First-principles data

Calculations on a F atom occupying a C lattice site (site 1 of 2) in ε-Fe2N-type W<sub>2</sub>C (1 in 9) with DFT (PBE) yield a D(E) averaged from about 0.4 eV below to about 0.4 eV above E<sub>F</sub> of 0.595 states/eV per atom.
Calculations on Ag1 Cu2 Sn1 in P2<sub>1</sub>/m with r²SCAN+rVV10 yield a D(E) averaged from about 0.4 eV below to about 0.4 eV above E<sub>F</sub> of 0.233 states/eV per atom.
Calculations on a neutral Rh vacancy in Rh in Fm-3m (27-atom cell) with DFT (PBEsol) yield a D(E) averaged from about 0.4 eV below to about 0.4 eV above E<sub>F</sub> of 1.428 states/eV per atom.
Calculations on a nanosheet of Al1 In1 S1 Te2 with DFT (PBE) yield a D(E) averaged from about 0.4 eV below to about 0.4 eV above E<sub>F</sub> of 0.298 states/eV per atom.
Calculations on a neutral Na antisite on the Bi site in CuAu-type NaBi (32-atom cell) with WC yield a D(E) averaged from about 0.4 eV below to about 0.4 eV above E<sub>F</sub> of 0.383 states/eV per atom.
With DFT (PBEsol), we obtain for a neutral Si monovacancy (site 6 of 7) in Ge3 Si7 V1 W4 in Cm (30-atom cell) a D(E) averaged from about 0.4 eV below to about 0.4 eV above E<sub>F</sub> of 0.371 states/eV per atom.
With DFT (LDA), we obtain for the neutral Mg self-interstitial in As4 Cu3 Mg3 in P-43m (40-atom cell) a D(E) averaged from about 0.4 eV below to about 0.4 eV above E<sub>F</sub> of 0.415 states/eV per atom.
Calculations on Se4 Ti1 W1 in P-6m2 with GFN1-xTB (tight binding) (remark: doubtful: it relaxed to a cell whose proportions differ from the given one's by over 8%) yield a D(E) averaged from about 0.4 eV below to about 0.4 eV above E<sub>F</sub> of 0.528 states/eV per atom.